Simulation summary

rev-vdW-DF2 on r2SCAN+rVV10 geometries predicts that one Xe atom in carbon-doped oxide (SiCOH) with two CH3 for every three Si (amorphous Si<sub>27</sub>C<sub>18</sub>O<sub>45</sub>H<sub>54</sub> model) (at the bottleneck of one simulation cell, centered 1.74 Å from the nearest atom of the unperturbed glass, shortest guest–host contact Xe···H 2.88 Å) (remark: not checked against measurements; the glass is a bond-switching model; the top is approximate, as no saddle converged) has a barrier to permeation (highest point of the easiest path through the glass, relative to the free gas) of 0.24 eV and a barrier to diffusion (highest point of the easiest path through the glass, relative to the lowest site) of 0.52 eV.
r2SCAN on r2SCAN+rVV10 geometries predicts that one H2 molecule in densified amorphous SiO2 (at one cell's bottleneck, in a ring of 6 Si and 6 O atoms, centred 1.85 Å from the nearest atom of the undisturbed glass, closest contact H to O 2.06 Å) (remark: not checked against measurements; the glass is a bond-switching model) has a barrier to permeation (highest point of the easiest path through the glass, relative to the free gas) of 1.14 eV and a barrier to diffusion (highest point of the easiest path through the glass, relative to the lowest site) of 1.09 eV.